With mBEEF, we obtain for rhombohedral TaSeS in R3m (R3m ordering, 40% unlike pairs) a density of states within about 0.4 eV of the Fermi level of 0.629 states/eV per atom. Calculations on rhombohedral strontium manganite in R-3c (spin polarisation off) with DFT-r2SCAN yield a density of states within about 0.2 eV of the Fermi level of 1.143 states/eV per atom. Calculations on Hf4Si2GeZn in P-6m2 with PET-MAD-S 1.6 (machine-learned potential) yield a shear modulus (Hill average) of 39.19 GPa, a Young's modulus (Hill average) of 104.9 GPa, an elastic constant C11 of 131.7 GPa, an elastic constant C12 of 85.86 GPa, an elastic constant C13 of 96.24 GPa and an elastic constant C33 of 161.1 GPa. Calculations on HfTaSi2C4 in P3m1 with r²SCAN-L yield a density of states within about 0.2 eV of the Fermi level of 0.375 states/eV per atom. Calculations on CuO in P3m1 with DFT-r2SCAN yield a density of 5.915 g/cm³, a mean distance to the nearest neighbour of 1.924 Å, a lattice constant a of 3.137 Å, a lattice constant c of 13.11 Å and a mean distance from the Cu site to its 4 nearest neighbours of 1.936 Å. When CuO (monoclinic, C2/c) is measured, the density is 6.4 g/cm³ (298 K). With PET-OMat-S (machine-learned potential), we obtain for CsCl-type RuV (CsCl-type input structure) a bulk modulus of 227 GPa. Calculations on trigonal Zn3Pb3S2Se4 in P-3m1 with HSE12s (remark: doubtful: so small a gap may close between the k-points) yield a calculated band gap of 0.05 eV. With DFT-HSE06, we obtain for rhombohedral InHfS2 in R-3m (remark: doubtful: it includes the strain energy of another functional's geometry) a formation energy of -1.24 eV/atom. With PET-MAD-S 1.6 (machine-learned potential), we obtain for Hf3TaC4 in Pm-3m a formation energy of -1.04 eV/atom. Calculations on wurtzite SiGe in P63mc with GFN1-xTB (tight binding) yield a lowest optical phonon at the zone centre (negative if imaginary) of 62.44 cm⁻¹. Calculations on trigonal AuAcTeO6 in P312 (keeping the AcCuTeO6 lattice) with mBEEF (remark: doubtful: a missing or small moment may come from starting with too little spin, or none) yield a density of states within about 0.2 eV of the Fermi level of 0.898 states/eV per atom. Calculations on orthorhombic Ni2SrO3 in Cmmm with DFT-r2SCAN yield a formation energy of -1.64 eV/atom. With DFT-HSE06, we obtain for Bi2Si3O9 in P63/m (+1.5% biaxial strain in the (10-10) plane, other dimensions held) a calculated band gap of 5.12 eV. With DFT-PBEsol, we obtain for rhombohedral Ni3CoSrO8 in R-3m a calculated band gap of 0.00 eV. Calculations on monoclinic CdK2GeSe3S in P2 with DFT-r2SCAN yield a volume of 27.1 Å³/atom. Calculations on NbV3O10 in P1 with DFT-HSE06 yield a calculated smallest direct gap of 3.477 eV.